DFT results

[r2SCAN molecular dynamics] GaN(0001) surface with Cl at three-quarter coverage with respect to the top Ga layer, one impact of a neutral 25 eV Ar atom, incident along the normal, aimed at a point 0.1 Å from the highest atom, which is Cl, on a line that passes 0.13 Å from Cl 2.1 Å above the top and 0.40 Å from Ga at the top, slab at 0 K (remark: not checked against measurements; one trajectory, not a mean): exit angle of the reflected Ar (from the normal) = 30 degrees, scattering angle of the reflected Ar (from its incident direction) = 150 degrees
[r2SCAN molecular dynamics] OH-covered α-Al2O3(0001), 15.3 bridging OH per nm², one impact of a neutral 50 eV Ar atom, incident along the normal, on a line that passes 1.44 Å from H 0.8 Å above the top and 0.95 Å from O at the top, slab at 0 K (remark: not checked against measurements; one trajectory, not a mean): exit angle of the reflected Ar (from the normal) = 16 degrees, scattering angle of the reflected Ar (from its incident direction) = 164 degrees